Simulation summary

crystal	symmetry	case	theory	remark	result	expt.
RbBe4As3	P4/mmm	neutral vacant As site (4-fold site), cell size N_atoms = 32	DFT-r2SCAN	-	net spin moment of the cell 0.926 μB; largest spin moment on one atom 0.089 μB	-
CaRuRhC2	I-4m2	-	rev-vdW-DF2	-	density of states within about 0.2 eV of the Fermi level 0.348 states/eV per atom	-
SrN6	Fddd	-	DFT-HSE06	-	volume 15.2 Å³/atom	-
CdSn4Se5(100)	I4/m	18.6 Å thin film	DFT-PBEsol	-	electron affinity 4.00 eV	-
ScZrN2	P4/mmm	(110) surface, 6.8 Å film	DFT-r2SCAN	-	work function 2.05 eV	-
Y6AsSb5(010)	C2/m	6.4 Å thin film	DFT-PBEsol	-	surface energy 1.19 J/m2	-
CePdSb	P63/mmc	-	DFT-PBEsol	-	formation energy -0.93 eV/atom	-
CoNiCu6(11-20)	P3m1	6.2 Å thin film	DFT-r2SCAN	-	density of states within about 0.2 eV of the Fermi level 0.487 states/eV per atom; spin polarisation near the Fermi level -41.22 %; largest spin moment on one atom 2.093 μB	-
In2AlGaSSe3	Pm	-	HSE06+D3(BJ)	-	formation energy -0.70 eV/atom	-
ZrTiTa2N4	Pmm2	Pb substituting for Ti, 1 in 4	r2SCAN+SOC	-	substitution energy 7.48 eV	-
Sc6AgTe2	P-62m	neutral Ag-on-Sc antisite (4-fold site), 27-atom cell	DFT-r2SCAN	-	mean outward shift of the defect site's first shell of neighbours 0.022 Å; largest shift of a host atom 0.175 Å	-
HfTaSi2C4	P3m1	N substituting for C (next to 3 Hf and 1 Ta), 25% N	vdW-DF3-opt2	-	density of states within about 0.4 eV of the Fermi level 0.259 states/eV per atom	-
Y2IrSi(010)	Amm2	4.1 Å thin film	optB88-vdW	-	work function 2.29 eV	-
Ge5Si9C2	Pmm2	neutral Cu interstitial defect, pure-element reservoirs, 32-atom supercell	DFT-HSE06	doubtful: it includes the strain energy of another functional's geometry	formation energy 1.83 eV	-
Ag2GeTe3	Cmc21	(010) surface, 7.6 Å film	DFT-PBEsol	-	theoretical band gap 0.61 eV	bulk Ag2GeTe3 (phase not stated): band gap 0.25 eV (thermal gap, transport)
ZrTa2SiC4	P3m1	Hf-on-Zr substitution, 1 of 4 replaced	r2SCAN+SOC	-	substitution energy -0.11 eV	-